We ran r²SCAN+rVV10 on the reaction AsH2C(CH3)3(g) → AsHC(CH3)3* + H* (dissociative adsorption) at facing atoms of two dimer rows (bare Si and bare Si) on clean Si(001)-2×1 (2.36 nm² cell) (remark: its k-points omit Γ, so the gap may be too wide) and found that its calculated gap of the thin slab with its surface states (before the step) is 0.58 eV.

When the etch step (*CH2)2(*O)SiF + HCl(g) → (*CH2)2SiClF + *OH (HCl breaking the Si-O back bond; CH2 in place of two of the site's O neighbours) on SiO<sub>2</sub>(101) surface in the α-cristobalite phase with a silanol number of 4.9 OH/nm² (single silanols) (1.63 nm² supercell) is calculated with HSE06-D3(BJ)//r²SCAN+rVV10 (remark: the saddle covers only a later part of the step; the saddle covers only part of the step), the calculated gap of the thin slab with its surface states (at the transition state) is 5.88 eV.

We ran HSE06-D3(BJ)//r²SCAN+rVV10 on the etch step (*N)SiF3 + HF(g) + HF(g) → *NH + HF(g) + SiF4(g) (HF breaking the last Si-N back bond, with a second HF as the proton's relay; once the site has reacted with 2 HF; the site also has a dative bond to *NH2) on a-Si<sub>3</sub>N<sub>4</sub> surface model with 4.3 NH<sub>2</sub> sites and 4.3 NH sites per nm² (reacting Si initially bonded to three F (1.61, 1.61, 1.63 Å) and two N (1.73, 2.15 Å), breaking the 1.73 Å bond, cell area 1.16 nm²) (remark: its edge-sharing tetrahedra may be unusually reactive; one patch of a glass that a learned potential made; one site of one small amorphous model; the surface is metastable, as it has a lower form) and found that its calculated gap of the thin slab with its surface states (after the step, with any gaseous product gone) is 4.46 eV, its highest occupied level of the slab (after the step, with any gaseous product gone, relative to vacuum) is -5.29 eV and its lowest unoccupied level of the slab (after the step, with any gaseous product gone, relative to vacuum) is -0.83 eV.